Computed values

According to r2SCAN+rVV10//rev-vdW-DF2, the AlH(CH$_{3}$)$_{2}$F + IrF$_{5}$ → Ir(CH$_{3}$)F$_{5}$ + AlH(CH$_{3}$)F reaction with all species adsorbed on Al/Ir-terminated IrAl(110) (remark: this method puts whole depositions too far uphill; a bond is so stretched that an adsorbate may be little more than its pieces) has a reaction energy relative to isolated adsorbed species, without coadsorbate interactions of 0.87 eV.
According to harmonic transition-state theory on RPBE//rev-vdW-DF2, bond cleavage in CH$_{3}$Cl* yielding CH$_{3}$* and Cl* on the Mo/N-terminated (001) facet of β-phase Mo$_{2}$N has a log10 of the forward rate constant in s⁻¹ at 200 °C of 10.0, a log10 of the forward rate constant in s⁻¹ at 300 °C of 10.7, a log10 of the forward rate constant in s⁻¹ at 400 °C of 11.2, a log10 of the backward rate constant in site⁻¹ s⁻¹ at 300 °C and unit coverages of -2.8 and a log10 of the fraction of gas-phase collisions with the surface that lead to reaction at 300 °C of -3.8.
According to r2SCAN+rVV10, the etch step (*Si)2(*SiCl)Si• + Br2(g) → (*Si)2(*SiCl)SiBr + Br(g) (the dangling bond taking Br from Br2) on Si(100)-(2×1), with one Cl on each dimer atom (1.18 nm² cell) (remark: not checked against measurements) has an energy change on desorption of the gaseous product of 0.35 eV.
According to optB88-vdW//rev-vdW-DF2, the reaction Rh(acac)(cod)* → Rh(acac)* + cod* on Rh(111) precovered with 2.5 CH3 per nm² (1.57 nm² cell, acac: acetylacetonate, cod: 1,5-cyclooctadiene) (remark: the same calculation in rev-vdW-DF2 missed its lab check on clean surfaces' barriers; the layer rearranges into a higher form than its reference, and a lower one may exist; the search may have missed a lower arrangement of the layer; DFT didn't follow the whole path) has an activation energy (E$_{a}$) relative to the adsorbed reactant state of 1.57 eV.
At the r2SCAN on r2SCAN+rVV10 geometries level, a Se atom (in HSe, which has no bond to the surface; bonded to H; accepting 4 H bonds from N) of reacted H2Se (split into HSe (with no bond to the surface) and H (on N)) on β-Si$_{3}$N$_{4}$(0001) (6.0 NH$_{2}$/nm², 6.0 NH/nm²) (adsorption density 0.67 nm⁻²) (remark: other products may be lower) shows a Bader charge on Se in the ground state of -0.59 e, a Se Bader charge (core-hole state, incl. hole charge) of -0.14 e and an extra electrons in the adsorbate's Bader volumes with the core hole relative to the ground state (overestimate of charge transfer) of 0.22.
According to CCSD(T)//PBE0-D3(BJ), the gas-phase reaction Ru(CO)4(PF3) → Ru(CO)4 + PF3 has a bond dissociation enthalpy, ΔH_298 of 141.4 kJ mol⁻¹.
At the ωB97X-D3(BJ) level, the gas-phase reaction Al(CH3CH(CH3)O)(CH3)2 + Si(OOH)(OSiH3)3 → Al(OOSi(OSiH3)3)(CH3CH(CH3)O)(CH3) + CH4 (second reactant: a molecular model of a hydroperoxide; surface modeled: silica) shows a r(H–C) for the bond formed in the second product of 1.10 Å and a Mayer bond order of the new H-C bond in the second product of 1.00.
According to B2GP-PLYP-D3(BJ)//ωB97X-D3(BJ), the gas-phase dissociative ionization e⁻ + ZnMe(OCH2CF3) → ZnMe⁺ + OCH2CF3 + 2 e⁻ (remark: not checked against measurements) has a thermodynamic energy threshold E$_{thr}$ at 0 K of 11.27 eV.